Calculated properties

formula	case	method	remark	mean reaction energy per molecule [eV]	reaction energy of putting back the most weakly held molecule [eV]
NH2/NH-terminated amorphous Si3N4 (4.3 NH2/nm², 4.3 NH/nm²)	full inhibitor layer of 2,2,6,6-tetramethyl-3,5-heptanedione (enol) (bound by Hthd + NH2* → C11H19O2* + NH3), grafting density 1.7 molecules/nm², 1.16 nm² simulation cell	rev-vdW-DF2//r²SCAN+rVV10	r2SCAN+rVV10 missed its lab check on layers' densities and losses; one patch of a glass that a learned potential made; the slab has a lower form; this layer may not form	-0.38	-0.53
clean TiN(100)	full inhibitor layer of acetylacetone (enol) (bound by Hacac → C5H7O2* + ½ H2), grafting density 3.4 molecules/nm², 1.78 nm² simulation cell	RPBE//r²SCAN+rVV10	r2SCAN+rVV10 missed its lab check on layers' densities and losses; its electronic state is in doubt	-0.44	0.60
a-Al2O3 with a surface OH coverage of 7.2 per nm²	full inhibitor layer of FC6H4NH2 (bound by FC6H4NH2 + OH* → C6H5NF* + H2O), grafting density 3.6 molecules/nm², 1.11 nm² simulation cell	optB88-vdW//r²SCAN+rVV10	r2SCAN+rVV10 missed its lab check on layers' densities and losses; one patch of a glass that a learned potential made; the full layer is unfavourable at 200 °C and 100 Pa; the slab has a lower form	0.02	0.19
bare Cu(111)	full inhibitor layer of butanethiol (bound by BuSH → C4H9S* + ½ H2), 1.48 nm² cell, 6.1 molecules per nm²	optB88-vdW//r²SCAN+rVV10	r2SCAN+rVV10 missed its lab check on layers' densities and losses	-1.38	-1.59
clean Mo(110)	full inhibitor layer of trimethylamine (bound by NMe3 → C3H8N* + ½ H2), grafting density 3.3 molecules/nm², 1.54 nm² simulation cell	RPBE//r²SCAN+rVV10	r2SCAN+rVV10 missed its lab check on layers' densities and losses; its electronic state is in doubt	0.35	0.94
amorphous HfO2 slab terminated by 6.7 F per nm²	full inhibitor layer of aniline (bound by aniline → aniline*), grafting density 3.3 molecules/nm², 1.19 nm² simulation cell	rev-vdW-DF2//r²SCAN+rVV10	r2SCAN+rVV10 missed its lab check on layers' densities and losses; one patch of a glass that a learned potential made; the slab has a lower form	-1.22	-0.89
Si(100)-(2×1), with one H on each dimer atom	full inhibitor layer of acetic acid (bound by AcOH + H* → C2H3O2* + H2), 1.18 nm² cell, 6.8 molecules per nm²	ωB97M-V//r²SCAN+rVV10	r2SCAN+rVV10 missed its lab check on layers' densities and losses; this layer may not form	-0.77	-0.77
a-SiO2 with a surface OH coverage of 4.1 per nm²	full inhibitor layer of benzaldehyde (bound by benzaldehyde + H* → C7H7O*), grafting density 3.4 molecules/nm², 1.45 nm² simulation cell	rev-vdW-DF2//r²SCAN+rVV10	r2SCAN+rVV10 missed its lab check on layers' densities and losses; one patch of a glass that a learned potential made; the slab has a lower form; this layer may not form	-0.49	-0.44